Calculations on C(O)–Sr(Zr) in monoclinic zirconia (charge -1, spin 1/2, on the O site with 3 Zr at a mean 2.09 Å, about C1 symmetry, nucleus: Zr with 7 O at 2.05 to 2.27 Å, 3.13 Å from the atom with the most spin) with DD-PBE0 on HSE06 geometries (remark: the sign means little, as η is near 1) yield a ⁹¹Zr nuclear quadrupole coupling constant (NQCC) of -24.5 MHz.